Computed values

According to MACE-MPA-0 (machine-learned potential), Nb5V5Cr2 (Pmma, No. 51) (2 + 2 superlattice) has a GH of 47.99 GPa, a Young's modulus (Voigt–Reuss–Hill average) of 132.7 GPa, a νH of 0.383, a longitudinal wave velocity of the polycrystalline aggregate of 5.806 km/s, an aggregate shear-wave velocity VS of 2.530 km/s and a Debye temperature derived from elastic moduli of 343.4 K. At the SevenNet-l3i5 (machine-learned potential) level, NdYGa4Sb2 (P4/mmm, No. 123) (1 + 1 superlattice) shows a GH of 14.32 GPa, a Young's modulus (Voigt–Reuss–Hill average) of 39.56 GPa, a C11 of 73.15 GPa, a C12 of 52.71 GPa, a C13 of 46.21 GPa and a C33 of 64.75 GPa. According to SevenNet-l3i5 (machine-learned potential), Ba3GeO (Pm-3m, No. 221) has a GH of 15.70 GPa, a Young's modulus (Voigt–Reuss–Hill average) of 41.38 GPa, a C11 of 60.34 GPa, a C12 of 26.61 GPa, a C44 of 14.97 GPa and a largest normal-mode wavenumber at the simulation cell's Brillouin-zone center of 165.7 cm-1. According to MACE-MPA-0 (machine-learned potential), TaFe2Ni2Zn (P-4m2, No. 115) (2 + 2 superlattice) has a GH of 79.73 GPa, a Young's modulus (Voigt–Reuss–Hill average) of 208.2 GPa, a νH of 0.306, a longitudinal wave velocity of the polycrystalline aggregate of 5.229 km/s, an aggregate shear-wave velocity VS of 2.766 km/s and a Debye temperature derived from elastic moduli of 395.3 K.